First-principles data

With r2SCAN, we obtain for the (20-1) surface plane of Al24Pt9Y4 [C2/m] a workfunction of 3.71 eV.